When a Ga atom (bonded to 4 O; 2.98 Å from the defect) at interstitial H (charge -1; as a hydroxyl; nearest metals Ga at 2.4 Å, Ga at 2.5 Å, In at 2.6 Å, Ga at 3.0 Å and Ga at 3.1 Å) in In-Ga-O in the amorphous phase (In:Ga at. ratio 1:5) is calculated with r2SCAN (remark: such values missed their lab check; a learned potential made the glass; metals trap two of the electrons, and in HSE06 such forms are almost never as stable as charge +1), the quadrupole coupling C_Q of ⁷¹Ga is -12.5 MHz and the field-gradient asymmetry η is 0.76.
We ran r2SCAN on a Ga atom (bonded to 5 O; 3.93 Å from the defect) at interstitial H (charge -1; as a hydroxyl; nearest metals Ga at 2.4 Å, Ga at 2.6 Å, Zn at 2.6 Å, Ga at 2.7 Å and Zn at 2.9 Å) in Ga-Zn-O in the amorphous phase (Ga:Zn at. ratio 5:1) (remark: such values missed their lab check; a learned potential made the glass; metals trap two of the electrons; includes a lasting rearrangement of the glass) and found that its quadrupole coupling C_Q of ⁷¹Ga is -4.2 MHz and its field-gradient asymmetry η is 0.86.
We ran LAK on r²SCAN geometries on a Ga atom (bonded to 4 O; 3.08 Å from the defect) at an O vacancy holding one H (charge -1; as H on metal; the missing O was bonded to 1 In and 2 Ga; nearest metals Ga at 1.6 Å, In at 1.7 Å, Ga at 2.1 Å, Ga at 3.2 Å and Ga at 3.8 Å) in In-Ga-O in the amorphous phase (In:Ga at. ratio 1:2) (remark: such values missed their lab check; a learned potential made the glass; metals trap two of the electrons, and in HSE06 such forms are almost never as stable as charge +1) and found that its quadrupole coupling C_Q of ⁷¹Ga is 18.6 MHz.
When a Ga atom (bonded to 4 O; 3.98 Å from the defect) at interstitial H (charge -1; as H on metal; nearest metals In at 1.7 Å, Zn at 2.7 Å, Zn at 2.9 Å, Ga at 3.3 Å and Ga at 3.8 Å) in amorphous multicomponent oxide with In, Ga and Zn cations in a mole ratio of 2:3:1 is calculated with LAK on r²SCAN geometries (remark: such values missed their lab check; a learned potential made the glass; usually not the lowest form at this charge; includes a lasting rearrangement of the glass), the quadrupole coupling C_Q of ⁷¹Ga is -9.0 MHz.
We ran LAK on r²SCAN geometries on a Ga atom (bonded to 4 O; 3.74 Å from the defect) at an O vacancy holding one H (charge +1; as H on metal; the missing O was bonded to 1 In, 1 Ga and 1 Zn; nearest metals Ga at 1.9 Å, In at 2.2 Å, Zn at 2.2 Å, Ga at 3.4 Å and Ga at 3.6 Å) in amorphous In-Ga-Zn oxide (In:Ga:Zn = 1:4:1) (remark: such values missed their lab check; a learned potential made the glass) and found that its quadrupole coupling C_Q of ⁷¹Ga is -11.7 MHz.
We ran HSE06 on r²SCAN geometries on a Ga atom (bonded to 4 O; 3.48 Å from the defect) at an O vacancy holding two H (charge +2; as one H on metal and a hydroxyl; the missing O was bonded to 3 Ga; nearest metals Ga at 1.8 Å, Ga at 1.9 Å, Ga at 2.3 Å, Ga at 3.0 Å and Ga at 3.7 Å) in glassy Ga2O3 (remark: such values missed their lab check; a learned potential made the glass) and found that its quadrupole coupling C_Q of ⁷¹Ga is -22.0 MHz.
When a Ga atom (bonded to 4 O; 3.22 Å from the defect) at an O vacancy holding one H (charge +1; as H on metal; the missing O was bonded to 1 Ga and 3 Zn; nearest metals Ga at 1.8 Å, Zn at 2.0 Å, Zn at 2.5 Å, Zn at 2.7 Å and Ga at 3.2 Å) in Ga-Zn-O in the amorphous phase (Ga:Zn at. ratio 1:5) is calculated with r2SCAN (remark: such values missed their lab check; a learned potential made the glass), the quadrupole coupling C_Q of ⁷¹Ga is 25.8 MHz and the field-gradient asymmetry η is 0.32.
When a Ga atom (bonded to 4 O at 1.81 to 1.91 Å) (the higher in coupling of 2 such) in amorphous Ga-Zn oxide (Ga:Zn = 2:1) (defect-free, quenched sample 7) is calculated with r²SCAN with semicore states (remark: such values missed their lab check; a learned potential made the glass), the quadrupole coupling C_Q of ⁷¹Ga is 16.7 MHz.